First-principles data

Crystal, System, Functional, Remark, Result
amorphous phase of In-Ga-Zn-O with 1:4:1 cation stoichiometry, "Ga atom (neighbours O at 1.84, 1.85 and 1.85 Å; H at 1.54 Å; nearest metal Zn at 2.90 Å; 1.54 Å from the defect) at an O vacancy holding one H (charge -1; as H on metal; the missing O was bonded to 1 In and 2 Ga; nearest metals Ga at 1.5 Å, In at 1.6 Å, Ga at 2.3 Å, Ga at 3.3 Å and Zn at 3.6 Å)", LAK on r²SCAN geometries, "such values missed their lab check; a learned potential made the glass; metals trap two of the electrons, and in HSE06 such forms are almost never as stable as charge +1", ⁷¹Ga quadrupolar coupling constant C_Q 23.6 MHz; ηQ 0.88
Ga₂O₃ in the amorphous state, "Ga atom (bonded to 5 O at 1.84 to 2.11 Å), pristine structure from quench run 3", DFT (r2SCAN), such values missed their lab check; a learned potential made the glass, ⁷¹Ga quadrupolar coupling constant C_Q -13.3 MHz; ηQ 0.89
a-InGaZnO₄ model prepared by cooling at 270 K/ps, "Ga atom (bonded to 4 O; 3.19 Å from the defect) at an O vacancy (charge 0; the missing O was bonded to 2 In and 1 Zn; nearest metals Zn at 1.7 Å, In at 1.8 Å, In at 2.3 Å, Ga at 3.2 Å and Ga at 3.2 Å)", HSE06 on r²SCAN geometries, such values missed their lab check; a learned potential made the glass, ⁷¹Ga quadrupolar coupling constant C_Q -15.3 MHz
amorphous phase of In-Ga-Zn-O with 3:1:2 cation stoichiometry, "Ga atom (bonded to 5 O at 1.86 to 2.12 Å), pristine structure from quench run 6", LAK on r²SCAN geometries, "such values missed their lab check; a learned potential made the glass; the sign means little, as η is near 1", ⁷¹Ga quadrupolar coupling constant C_Q 9.3 MHz
a-In-Ga-O (cation ratio In:Ga = 1:2), "Ga atom (bonded to 5 O; 3.93 Å from the defect) at interstitial H (charge +1; as a hydroxyl; nearest metals Ga at 2.5 Å, Ga at 2.6 Å, In at 2.7 Å, Ga at 2.7 Å and In at 2.9 Å)", LAK on r²SCAN geometries, such values missed their lab check; a learned potential made the glass; includes a lasting rearrangement of the glass, ⁷¹Ga quadrupolar coupling constant C_Q 18.7 MHz
amorphous In-Ga-Zn oxide (In:Ga:Zn = 1:3:2), "Ga atom (bonded to 4 O at 1.81 to 1.90 Å) (the lower in coupling of 2 such), defect-free, quenched sample 7", r²SCAN with semicore states, such values missed their lab check; a learned potential made the glass, ⁷¹Ga quadrupolar coupling constant C_Q 11.6 MHz
amorphous phase of In-Ga-Zn-O with 1:2:1 cation stoichiometry, "Ga atom (bonded to 4 O; 3.20 Å from the defect) at interstitial H (charge +1; as a hydroxyl; nearest metals In at 2.7 Å, Ga at 2.9 Å, In at 2.9 Å, Ga at 3.2 Å and Ga at 3.3 Å)", LAK on r²SCAN geometries, such values missed their lab check; a learned potential made the glass; includes a lasting rearrangement of the glass, ⁷¹Ga quadrupolar coupling constant C_Q 15.2 MHz
amorphous phase of In-Ga-Zn-O with 2:1:2 cation stoichiometry, "Ga atom (bonded to 4 O at 1.83 to 1.91 Å), pristine structure from quench run 1", r²SCAN with semicore states, "such values missed their lab check; a learned potential made the glass; the sign means little, as η is near 1", ⁷¹Ga quadrupolar coupling constant C_Q -16.0 MHz